Computed values

Crystal & System & Functional & Remark & Result \\
\hline
vitreous Na$_2$Si$_2$O$_5$ & reaction Na-O + H2O → Na-OH + H-O of one molecule with one Na-O bond, at one 2.23 Å bond picked as typical, with the attacked Na bonded to 5 O, and the leaving O to 1 Si and 3 Na at angles of 97°, 97° and 134° to the bond & r²SCAN+rVV10 & barely checked against measurements; a learned potential made the glass; other bonds change too; probably about 0.2 eV too low, to judge by coupled cluster on molecules; the search is unsure in glasses with a metal; the attacked bond doesn't fully break & saddle-point energy (isolated molecule + pristine glass taken as zero) 0.55 eV \\
bare W(110) & reaction HfCp(NMe2)3 → C11H22HfN3* + H* (by C-H scission; HfCp(NMe2)3 = (cyclopentadienyl)tris(dimethylamido)hafnium), 1.13 nm² cell & r²SCAN+rVV10 & this method missed its lab check on barriers; crowded by its periodic images & saddle-point energy relative to the isolated reactants -3.21 eV \\
OH-terminated amorphous SiO$_2$ (4.1 OH nm⁻²) & reaction O-[C3H9Si]* + Ru(EtCp)2 → O-Ru(EtCp)* + [C3H9Si]EtCp (Ru(EtCp)2 = bis(ethylcyclopentadienyl)ruthenium) at a full inhibitor layer of hexamethyldisilazane (bound by SiMe3(NHSiMe3) + H* → SiC3H9* + SiC3H11N; 2.8 per nm²), 1.45 nm² cell & rev-vdW-DF2//r²SCAN+rVV10 & not checked against measurements; from a constrained structure, not a true saddle; one patch of a glass that a learned potential made; the slab has a lower form & saddle-point energy relative to the isolated reactants 3.64 eV; activation energy from the adsorbed state 4.12 eV \\
amorphous Si$_3$N$_4$ surface with 4.3 NH$_2$ nm⁻² and 4.3 NH nm⁻² & reaction [C2H3O2]* + Hf(MeCp)2Me(OMe) → Me* + [C2H3O2]Hf(MeCp)2(OMe) (Hf(MeCp)2Me(OMe) = methoxo(methyl)bis(methylcyclopentadienyl)hafnium) at a full inhibitor layer of acetic acid (bound by AcOH + NH2* → C2H3O2* + NH3; 4.3 per nm²), 1.16 nm² cell & optB88-vdW//r²SCAN+rVV10 & not checked against measurements; an unconfirmed saddle; its edge-sharing tetrahedra may be unusually reactive; one patch of a glass that a learned potential made; the slab has a lower form & saddle-point energy relative to the isolated reactants 1.83 eV; activation energy from the adsorbed state 2.94 eV \\